* LaNb3O6 (Immm): r²SCAN magnetic moment 0.10 μ_B/atom
* Li2SnSe3 (Cc): r2SCAN+rVV10 crystallographic density Dx 4.05 g/cm3, energy relative to competing phases -7 meV/atom, E_coh per atom 3.42 eV per atom; vs lab value: Li2SnSe3 (monoclinic): density 4.078 g/cm³ (single crystal, calculated from X-ray cell)